Computed values

FeRh2Se4 (C2/m)
functional: r2SCAN meta-GGA
maximum local moment m<sub>max</sub>: 3.25 Bohr magnetons
magnetization: 0.00 T
E(lowest non-FM order) − E(FM): -52 meV per magnetic atom

Li<sub>4</sub>Fe(As<sub>3</sub>O<sub>9</sub>)<sub>2</sub>·4H<sub>2</sub>O (P-1, #2)
functional: r2SCAN+U
remark: the magnetic order is undecided
maximum local moment m<sub>max</sub>: 3.47 Bohr magnetons
magnetization: 0.10 T
E(lowest non-FM order) − E(FM): 0.0 meV per magnetic atom

ScMn<sub>2</sub>Al<sub>5</sub> (I4/mmm, #139)
functional: r2SCAN meta-GGA
maximum local moment m<sub>max</sub>: 3.09 Bohr magnetons
magnetization: 0.00 T
unsigned degree of spin polarisation at E<sub>F</sub>: 0.00 %
E(lowest non-FM order) − E(FM): -12 meV per magnetic atom

Fe<sub>5</sub>Sn (P-3m1, #164)
functional: r2SCAN meta-GGA
maximum local moment m<sub>max</sub>: 2.87 Bohr magnetons
magnetization: 1.93 T
unsigned degree of spin polarisation at E<sub>F</sub>: 35 %
E(lowest non-FM order) − E(FM): 70 meV per magnetic atom

NiAu<sub>2</sub>GeO<sub>4</sub> (P2/c, #13)
functional: r2SCAN+U
maximum local moment m<sub>max</sub>: 1.68 Bohr magnetons
magnetization: 0.00 T
E(lowest non-FM order) − E(FM): -3 meV per magnetic atom

Ba<sub>6</sub>PtAu (P-31c, #163)
functional: r2SCAN meta-GGA
maximum local moment m<sub>max</sub>: 0.02 Bohr magnetons
magnetization: 0.01 T
unsigned degree of spin polarisation at E<sub>F</sub>: 2 %

NiInW2O8 (P1)
functional: r2SCAN+U
maximum local moment m<sub>max</sub>: 1.69 Bohr magnetons
magnetization: 0.09 T
E(lowest non-FM order) − E(FM): -35 meV per magnetic atom

Zr<sub>5</sub>N<sub>2</sub> (R-3m, #166)
functional: r2SCAN meta-GGA
maximum local moment m<sub>max</sub>: 0.26 Bohr magnetons
magnetization: 0.11 T
unsigned degree of spin polarisation at E<sub>F</sub>: 13 %

Mg16TiAl12 (I-43m)
functional: r2SCAN meta-GGA
remark: the magnetic order is undecided
maximum local moment m<sub>max</sub>: 0.87 Bohr magnetons
magnetization: 0.02 T
unsigned degree of spin polarisation at E<sub>F</sub>: 16 %
E(lowest non-FM order) − E(FM): 1 meV per magnetic atom

Sr<sub>5</sub>Bi<sub>3</sub> (P6<sub>3</sub>/mcm, #193)
functional: r2SCAN+rVV10
maximum local moment m<sub>max</sub>: 0.06 Bohr magnetons
magnetization: 0.04 T
unsigned degree of spin polarisation at E<sub>F</sub>: 27 %

Li<sub>4</sub>Co<sub>3</sub>Sn<sub>3</sub>Nb<sub>2</sub>O<sub>16</sub> (Cm, #8)
functional: r2SCAN+U
maximum local moment m<sub>max</sub>: 2.58 Bohr magnetons
magnetization: 0.00 T
E(lowest non-FM order) − E(FM): -8 meV per magnetic atom

Ba<sub>9</sub>In<sub>4</sub> (I4/m, #87)
functional: r2SCAN meta-GGA
remark: the magnetic order is undecided
maximum local moment m<sub>max</sub>: 0.08 Bohr magnetons
magnetization: 0.00 T
unsigned degree of spin polarisation at E<sub>F</sub>: 11 %

titanium monotelluride (Pnma, #62)
functional: r2SCAN meta-GGA
maximum local moment m<sub>max</sub>: 1.14 Bohr magnetons
magnetization: 0.00 T
unsigned degree of spin polarisation at E<sub>F</sub>: 0.00 %
E(lowest non-FM order) − E(FM): -44 meV per magnetic atom

TaFe2 (P63/mmc)
functional: r2SCAN meta-GGA
maximum local moment m<sub>max</sub>: 2.54 Bohr magnetons
magnetization: 1.24 T
unsigned degree of spin polarisation at E<sub>F</sub>: 35 %
E(lowest non-FM order) − E(FM): 43 meV per magnetic atom

Na<sub>2</sub>Ba<sub>3</sub> (I4/mmm, #139)
functional: r2SCAN+rVV10
maximum local moment m<sub>max</sub>: 0.06 Bohr magnetons
magnetization: 0.00 T
unsigned degree of spin polarisation at E<sub>F</sub>: 0.00 %
E(lowest non-FM order) − E(FM): -28 meV per magnetic atom

ZnCoF6 (R-3)
functional: r2SCAN meta-GGA
maximum local moment m<sub>max</sub>: 3.34 Bohr magnetons
magnetization: 0.00 T
E(lowest non-FM order) − E(FM): -23 meV per magnetic atom